compound	space group	case	theory	remark	result
r-BN	-	-	rVV10	-	hole mass (harmonic mean over directions) 0.940 m_e
CaZrSeO₆	P312, trigonal	-	DFT (r2SCAN)	doubtful	hole mass (harmonic mean over directions) 5.715 m_e
Li₂RaGeSe₄	I4̄2m, tetragonal	under uniaxial strain of -0.8% in the [100] direction	SOGGA	-	hole mass (harmonic mean over directions) 0.725 m_e; energy relative to the unstrained cell 0.240 meV/atom; uniaxial stress, positive in tension -0.349 GPa
SrCaTeO₅	Cm, monoclinic	-	DFT (r2SCAN)	-	hole mass (harmonic mean over directions) 3.228 m_e; shear modulus (Hill average) 20.92 GPa; Young's modulus (Hill average) 58.49 GPa; Poisson's ratio (Hill average) 0.398; longitudinal speed of sound in a polycrystal 5.300 km/s
KFeSe₂	C2/c, monoclinic	-	DFT (PBEsol)	doubtful: the gap is so narrow that the bands may be inverted	hole mass (harmonic mean over directions) 0.947 m_e
C₆H₉N₃S₂	P2₁, monoclinic	at p = 1 GPa	r2SCAN+D3(BJ)	-	hole mass (harmonic mean over directions) 3.330 m_e
Na₃Cu₃P₂Se₂S₆	P1, triclinic	-	optB88-vdW	doubtful	hole mass (harmonic mean over directions) 1.293 m_e
CuInHf₂O₆	R3, rhombohedral	-	DFT (LDA)	doubtful	hole mass (harmonic mean over directions) 4.415 m_e
C₁₆H₁₂N₈Se₂	P1̄, triclinic	-	DFT (LDA)	doubtful	hole mass (harmonic mean over directions) 3.642 m_e
SrO	P6₃/mmc, hexagonal	-	MS0	-	hole mass (harmonic mean over directions) 0.863 m_e; median energy of the optical transitions 9.001 eV
Ba4PBiSe	I4mm	-	DFT (r2SCAN)	-	hole mass (harmonic mean over directions) 0.656 m_e
ordered MgSn₀.₅Si₀.₅As₂	I4̄, tetragonal	+2% biaxial strain parallel to (100)	DFT (r2SCAN)	-	hole mass (harmonic mean over directions) 0.252 m_e; median energy of the optical transitions 4.077 eV; energy relative to the unstrained cell 5.004 meV/atom; mean in-plane stress, positive in tension 1.557 GPa
GaAl6BN8	P3m1	-	rev-vdW-DF2	-	hole mass (harmonic mean over directions) 0.752 m_e
Na₃Sr₃Sb₂Bi	P6̄2m, hexagonal	-	SCAN+rVV10	-	hole mass (harmonic mean over directions) 0.286 m_e
C₁₈H₁₄O₂S₂	P1̄, triclinic	at p = 2 GPa	SCC-DFTB+LJ (tight binding)	doubtful	hole mass (harmonic mean over directions) 3.409 m_e
Al₂In₄SbPAs₄	Cm, monoclinic	-	DFT (r2SCAN)	-	hole mass (harmonic mean over directions) 0.149 m_e
ordered RbTe₀.₅Se₀.₅S₂	P1, triclinic	ε = +2.4% along [001], all other strain components zero	DFT (PBEsol)	-	hole mass (harmonic mean over directions) 1.623 m_e; energy relative to the unstrained cell 1.118 meV/atom; uniaxial stress, positive in tension 0.475 GPa
Ba₂ZrS₂Te₂	I4/mmm, tetragonal	-	LAK	-	hole mass (harmonic mean over directions) 0.345 m_e
ZnGeO₃	R3̄c, rhombohedral	-	DFT (PBEsol)	-	hole mass (harmonic mean over directions) 2.332 m_e
A-La₂O₃	-	strained +1.2% in shear between [0001] and [11̄00]	WC	doubtful	hole mass (harmonic mean over directions) 1.570 m_e
Ca₃Mg₆BiSb₂As₃	P31m, trigonal	-	DFT (r2SCAN)	-	hole mass (harmonic mean over directions) 0.275 m_e
Ca₂HgO₂Cl₂	C2/m, monoclinic	-	DFT (r2SCAN)	-	hole mass (harmonic mean over directions) 1.625 m_e
hexagonal GeO₂	-	under uniaxial strain of -1% in the [0001] direction	DFT (r2SCAN)	doubtful	hole mass (harmonic mean over directions) 4.586 m_e
B₂PAs	I4̄2d, tetragonal	-	TASK	-	hole mass (harmonic mean over directions) 0.218 m_e